First-principles data

1. bare W(110) versus amorphous SiO2 with 4.1 OH per nm², initial uptake of methoxo(methyl)bis(methylcyclopentadienyl)hafnium after the inhibitor acetylacetone (enol) (100 Pa; a full layer wherever it stays), precursor at 10 Pa: transition-state theory on rev-vdW-DF2//r2SCAN+rVV10 (no better than guessing on published processes) (remark: this method missed its lab check on sticking probabilities; first steps on ideal surfaces, not a film's selectivity; one patch of a glass that a learned potential made; the reference surface relaxed to a lower form; the slab has a lower form; this approach missed its lab check on selectivity; uptake on W(110) may be too high) log10 of the uptake rate on W(110) over that on SiO2 (150 °C) -20.0, log10 of the uptake rate on W(110) over that on SiO2 (250 °C) -16.9, log10 of the uptake rate on W(110) over that on SiO2 (350 °C) -14.3